DFT results

| Formula | Space group | System | Theory | Remark | Substitution energy [eV] |
|---|---|---|---|---|---|
| Sn4TaS6Se4 | P3m1, no. 156 | point defect In_Sn (site 2 of 4), on 1 of 12 sublattice sites | rVV10 | - | 0.46 |
| Pd3Ca4Sb8 | P-4m2, no. 115 | point defect Cd_Pd (site 2 of 3), on 1 of 6 sublattice sites | r²SCAN | - | 1.12 |
| Zn2MgRb2Se4 | C2/m, no. 12 | point defect Ca_Mg, on 1 of 4 sublattice sites | SevenNet-l3i5 (machine-learned potential) | - | -1.52 |
| Mg2CoSn | P63/mmc | In substituting for Sn, 1 in 8 | r2SCAN+SOC | doubtful: it includes the strain energy of another functional's geometry | 0.55 |
| ordered AgCl0.5Br0.5 | I-42d, no. 122 | point defect I_Cl, on 1 of 8 sublattice sites | HSE06 | doubtful: it includes the strain energy of another functional's geometry | 0.32 |
| NbSiSb | P4/nmm, no. 129 | point defect Bi_Sb, on 1 of 8 sublattice sites | PET-OMat-S (machine-learned potential) | - | 0.81 |
| La4As2SbBi | P2/m, no. 10 | point defect Sr_La (next to 3 As, 2 Bi and 1 Sb), on 1 of 16 sublattice sites | SevenNet-0 (machine-learned potential) | - | 0.68 |
| Ti4Si2CN | P-3m1, no. 164 | point defect Ge_Si, on 1 of 8 sublattice sites | r²SCAN | - | 0.00 |
| ordered In0.125Al0.875N | Pm, no. 6 | point defect O_N (site 2 of 8), on 1 of 16 sublattice sites | HSE06 | doubtful: it includes the strain energy of another functional's geometry | 0.07 |
| ReTaS4 | P-1, no. 2 | point defect Br_S (site 3 of 4), on 1 of 24 sublattice sites | r2SCAN+D3(BJ) | - | 0.08 |
| InTa5 | C2/m, no. 12 | point defect Zr_Ta (site 1 of 3), on 1 of 20 sublattice sites | r²SCAN | - | -0.16 |
| AlPt9Ta2 | P4/mmm, no. 123 | point defect Ti_Ta, on 1 of 4 sublattice sites | r²SCAN | - | -1.37 |
| RhKTe2 | R3m, no. 160 | point defect Pt_Rh, on 1 of 7 sublattice sites | r²SCAN | - | 0.70 |
| Ga3IrMg3Ge2 | P31m, no. 157 | point defect Sb_Ge, on 1 of 6 sublattice sites | vdW-DF-cx | doubtful: it includes the strain energy of another functional's geometry | 0.06 |
| Ti2Nb4N3 | Cm | Hf substituting for Nb (site 3 of 3), 1 in 12 | PET-OMat-S (machine-learned potential) | - | -0.54 |
| stannite ZnCu2SiTe4 | - | point defect Ag_Zn, on 1 of 4 sublattice sites | r²SCAN | - | 0.81 |
| ZrTi2C3 | I4/mmm | B substituting for C (next to 2 Ti and 4 Zr), 1 in 15 | r²SCAN | - | 1.47 |
| A15 Mo3Pt | Pm-3n | Li substituting for Pt, 1 in 8 | r2SCAN+SOC | - | 1.65 |
| ordered Cd0.4Zn0.6S0.4Se0.6 | Imm2, no. 44 | point defect In_Zn (next to 2 S and 2 Se), on 1 of 9 sublattice sites | r²SCAN | - | 1.51 |
| CsMg2Cd2As3 | Pmmm | Al substituting for Cd, 1 in 8 | HSE06 | doubtful: it includes the strain energy of another functional's geometry | 0.28 |
| Cu3AsTe4 | I-42m, no. 121 | point defect Ge_As, on 1 of 4 sublattice sites | HSE06 | - | -0.57 |
| Ga2Al2N3As | P1 | S substituting for As (next to 1 Al and 3 Ga), 1 in 4 | HSE06 | doubtful: it includes the strain energy of another functional's geometry | -0.83 |
| InBiTe2 | R3m | Hg substituting for In, 1 in 7 | PBEsol | - | 0.33 |
| TiWMn4 | F-43m | Zr substituting for Ti, 1 in 4 | HSE06 | - | 0.53 |